DFT results

CrFeB8 (chromium iron boride) [P2/m], +1.5% axial strain in the [100] direction by MACE-MPA-0 (machine-learned potential) → energy relative to the unstrained cell 2.260 meV/atom, uniaxial stress, positive in tension 6.563 GPa
MgHg2PbS4 (magnesium mercury lead sulfide) [P3m1] by DFT-PBEsol → energy of formation -0.5 eV/atom
Ti-Ru-Al compound TiRu2Al [P4/mmm], +3% axial strain in the [001] direction by SevenNet-0 (machine-learned potential) → volume 14 Å³/atom
ScGa3C3 (scandium gallium carbide) [P-6m2] by DFT (LDA) → volume 13 Å³/atom
K3MoI6 (potassium molybdenum iodide) [Fm-3m] by MACE-MPA-0 (machine-learned potential) → volume 46 Å³/atom
Ru-Ni compound RuNi [P3m1] by DFT-PBE → calculated band gap 0.0 eV
Co-Ag compound CoAg [R-3m], +0.75% axial strain in the [0001] direction by DFT-PBEsol → volume 14 Å³/atom
TiZrN2 [P4/mmm], at 4 GPa by DFT-PBE → volume 11 Å³/atom
Y3Si6N11 [P4bm], (110) plane strained biaxially by -0.75% by DFT-PBEsol → mean electron mass 1.92 m_e
KBaI3 (potassium barium iodide) [Pnma] by DFT-PBE → mean electron mass 0.33 m_e
ordered SnS0.5Se0.5 [P4/mmm] by PET-OMat-S (machine-learned potential) → volume 26 Å³/atom
HfWN2 (hafnium tungsten nitride) [P-6m2], under 4 GPa pressure by DFT-r2SCAN → density of states within about 0.2 eV of the Fermi level 0.203 states/eV per atom, mean Fermi velocity 2.879 10⁵ m/s